Calculated properties

## K₄Pd in Cmcm, #63
r²SCAN+rVV10 results
modulus of rigidity (G): 3 GPa
E-modulus: 8 GPa